| formula | symmetry | case | functional | DOS within ~0.2 eV of E_F [states/eV per atom] |
|---|---|---|---|---|
| WSiC2 | P3m1 | +3% shear strain between [11-20] and [1-100] | rVV10 | 0.392 |